First-principles data

formula & space group & case & functional & remark & formation enthalpy [eV per atom] & observed \\
\hline
Ta2Si & I4/mcm & - & r2SCAN & - & -0.61 & formation enthalpy = -30 kcal/mol (298 K) \\
Ba$_2$MgS$_2$Se$_2$Sr & No. 10 & superlattice period 2 + 2 & BEEF-vdW & doubtful: it includes the strain energy of another functional's geometry & -1.89 & - \\
GeSc$_2$Te & No. 166 & - & PET-OMat-S (machine-learned potential) & - & -1.03 & - \\
YPtSiGe & Amm2 & 1 + 1 superlattice & RPA@r2SCAN & - & -0.88 & - \\
CaYS2 & P4/mmm & - & MACE-MPA-0 (machine-learned potential) & - & -2.06 & - \\
GaNb$_2$O$_8$Sc & No. 3 & superlattice period 1 + 1 & MACE-MPA-0 (machine-learned potential) & - & -2.79 & - \\
TiBrClI2 & Cmmm & 1 + 1 superlattice & MS-B86bl & doubtful: it includes the strain energy of another functional's geometry & -0.95 & - \\
CoNb$_6$Rh & No. 200 & superlattice period 1 + 1 & r2SCAN-L & doubtful: it includes the strain energy of another functional's geometry & -0.15 & - \\
AsBiFe$_2$NSr$_2$ & No. 8 & superlattice period 1 + 1 & LDA & not the ground state; doubtful & -0.69 & - \\
GeHf & No. 62 & - & r2SCAN & - & -0.69 & - \\
Co$_2$FeMnSi$_2$ & No. 26 & superlattice period 1 + 1 & PBEsol & - & -0.47 & - \\
CoLa$_2$RhSr$_2$ & No. 12 & superlattice period 2 + 2 & SevenNet-l3i5 (machine-learned potential) & - & -0.29 & - \\